Calculated properties

Within r2SCAN, neutral antisite In on the Ga sublattice (site 5 of 5) in In3Ga5N8 in P3m1 (48-atom simulation cell) is found to have a mean outward shift of the defect site's first shell of neighbours of 0.159 Å and a largest shift of a host atom of 0.166 Å.
A neutral Al vacancy in Pt2CuAl in Pmmm (under +1% of biaxial strain in the (100) plane ({110} on the underlying tetragonal axes), 32-atom cell) was studied in PBE, where its mean outward shift of the defect site's first shell of neighbours equals -0.010 Å and its largest shift of a host atom equals 0.107 Å.
Neutral antisite Cu on the Ta sublattice in TaCu in R-3m (32-atom simulation cell) was studied in PBE, where its mean outward shift of the defect site's first shell of neighbours equals -0.025 Å and its largest shift of a host atom equals 0.061 Å.
Within PBE, a neutral Se vacancy (site 2 of 2) in KNaLi2Se2 in P4mm (24-atom cell) is found to have a mean outward shift of the defect site's first shell of neighbours of 0.022 Å and a largest shift of a host atom of 0.175 Å.
A neutral W vacancy in TaW in Cmmm (32-atom cell) was studied in PBE, where its mean outward shift of the defect site's first shell of neighbours equals -0.057 Å and its largest shift of a host atom equals 0.096 Å.
A neutral Si vacancy (next to 3 Ge and 1 Si) in SiGe in P3m1 (24-atom cell) was studied in PBE, where its mean outward shift of the defect site's first shell of neighbours equals -0.135 Å and its largest shift of a host atom equals 0.304 Å.
A neutral Co-on-Sn antisite in Ru2CoSn in Fm-3m (32-atom cell) was studied in PBEsol, where its mean outward shift of the defect site's first shell of neighbours equals -0.140 Å and its largest shift of a host atom equals 0.371 Å.
A neutral Si vacancy (site 1 of 2) in Si4C3Ge in P63mc (32-atom cell) was studied in PBEsol, where its mean outward shift of the defect site's first shell of neighbours equals 0.235 Å and its largest shift of a host atom equals 0.560 Å.
A neutral vacancy on the In sublattice in orthorhombic InS (32-atom simulation cell) was studied in PBEsol, where its mean outward shift of the defect site's first shell of neighbours equals 0.185 Å and its largest shift of a host atom equals 0.464 Å.
Within rev-vdW-DF2, a neutral vacancy on the S sublattice in ZrSSe in P3m1 (27-atom simulation cell) is found to have a mean outward shift of the defect site's first shell of neighbours of 0.325 Å and a largest shift of a host atom of 0.327 Å.
Within PBEsol, a neutral vacancy on the Mg sublattice (8-fold site) in Mg3Li2Au in P-3m1 (36-atom simulation cell) is found to have a mean outward shift of the defect site's first shell of neighbours of -0.397 Å and a largest shift of a host atom of 0.543 Å.
A neutral vacancy on the Si sublattice (site 1 of 2) in LaSi2TaO8 in I-4m2 (36-atom simulation cell) was studied in PBEsol, where its mean outward shift of the defect site's first shell of neighbours equals -0.223 Å and its largest shift of a host atom equals 0.529 Å.
A neutral Al vacancy (site 2 of 2) in dhcp Al in P63/mmc (48-atom cell) was studied in PBEsol, where its mean outward shift of the defect site's first shell of neighbours equals -0.049 Å and its largest shift of a host atom equals 0.061 Å.
A neutral vacancy on the As sublattice in In2PAs in P-4m2 (32-atom simulation cell) was studied in PBEsol, where its mean outward shift of the defect site's first shell of neighbours equals -0.346 Å and its largest shift of a host atom equals 0.470 Å.
Within PBE, a neutral vacancy on the B sublattice (site 2 of 5) in GaB5N5P in P3m1 (48-atom simulation cell) is found to have a mean outward shift of the defect site's first shell of neighbours of 0.174 Å and a largest shift of a host atom of 0.218 Å.
Neutral antisite Si on the Ge sublattice (site 2 of 2) in GeSi2N4 in Pm (28-atom simulation cell) was studied in PBEsol, where its mean outward shift of the defect site's first shell of neighbours equals -0.073 Å and its largest shift of a host atom equals 0.081 Å.
Within r2SCAN, a neutral vacancy on the Na sublattice (next to 4 Br and 2 Cl) in Na3Cl2Br in I4/mmm (30-atom simulation cell) is found to have a mean outward shift of the defect site's first shell of neighbours of -0.005 Å and a largest shift of a host atom of 0.114 Å.
Within PBE, a neutral Ge-on-Mg antisite (site 1 of 2) in Mg2TiGeO6 in R3 (40-atom cell) is found to have a mean outward shift of the defect site's first shell of neighbours of 0.092 Å and a largest shift of a host atom of 0.122 Å.
Neutral antisite Pd on the Ni sublattice in PdNi2 in P-3m1 (27-atom simulation cell) was studied in PBEsol, where its mean outward shift of the defect site's first shell of neighbours equals 0.041 Å and its largest shift of a host atom equals 0.077 Å.
A neutral vacancy on the Ti sublattice (site 1 of 3) in HfZr2Ti3N6 in P1 (36-atom simulation cell) was studied in r2SCAN, where its mean outward shift of the defect site's first shell of neighbours equals 0.093 Å and its largest shift of a host atom equals 0.141 Å.
Within rev-vdW-DF2, a neutral vacancy on the Ge sublattice in rhombohedral GeSe (32-atom simulation cell) is found to have a mean outward shift of the defect site's first shell of neighbours of 0.035 Å and a largest shift of a host atom of 0.122 Å.
Within PBEsol, a neutral vacancy on the Pb sublattice in SnPbTe2 in P4/nmm (32-atom simulation cell) is found to have a mean outward shift of the defect site's first shell of neighbours of -0.022 Å and a largest shift of a host atom of 0.114 Å.
A neutral vacancy on the Br sublattice in FeOCl-type TiNBr (24-atom simulation cell) was studied in PBE+D3(BJ), where its mean outward shift of the defect site's first shell of neighbours equals 0.152 Å and its largest shift of a host atom equals 0.211 Å.
Within r2SCAN+D3(BJ), a neutral Se vacancy (site 2 of 2) in Sn2S3Se in Cm (24-atom cell) is found to have a mean outward shift of the defect site's first shell of neighbours of 0.008 Å and a largest shift of a host atom of 0.667 Å.
Within PBE, a neutral vacancy on the Zr sublattice (site 2 of 2) in HfZr4C2N3 in C2/m (30-atom simulation cell) is found to have a mean outward shift of the defect site's first shell of neighbours of 0.123 Å and a largest shift of a host atom of 0.138 Å.
A neutral vacancy on the O sublattice in B3 MgO (32-atom simulation cell) was studied in r2SCAN, where its mean outward shift of the defect site's first shell of neighbours equals 0.011 Å and its largest shift of a host atom equals 0.011 Å.
Within r2SCAN, neutral antisite As on the In sublattice (next to 2 P and 2 Sb) in In4P2AsSb in Amm2 (32-atom simulation cell) is found to have a mean outward shift of the defect site's first shell of neighbours of -0.036 Å and a largest shift of a host atom of 0.126 Å.
A neutral vacancy on the S sublattice in HP3-SiS2 (24-atom simulation cell) was studied in PBE, where its mean outward shift of the defect site's first shell of neighbours equals -0.346 Å and its largest shift of a host atom equals 0.519 Å.
Within PBE, a neutral vacancy on the Hf sublattice in Ti3HfCN3 in R3m (32-atom simulation cell) is found to have a mean outward shift of the defect site's first shell of neighbours of 0.062 Å and a largest shift of a host atom of 0.101 Å.
Within PBE, a neutral Al-on-P antisite (next to 3 Al and 1 Ga) in Ga3Al2P4As in Imm2 (30-atom cell) is found to have a mean outward shift of the defect site's first shell of neighbours of 0.130 Å and a largest shift of a host atom of 0.183 Å.
Within PBE, neutral antisite As on the Cu sublattice in K2CuAs in Cmcm (32-atom simulation cell) is found to have a mean outward shift of the defect site's first shell of neighbours of -0.035 Å and a largest shift of a host atom of 0.409 Å.
Within r2SCAN, a neutral vacancy on the Al sublattice (next to 2 As and 2 P) in Al3PAs2 in Imm2 (30-atom simulation cell) is found to have a mean outward shift of the defect site's first shell of neighbours of -0.009 Å and a largest shift of a host atom of 0.163 Å.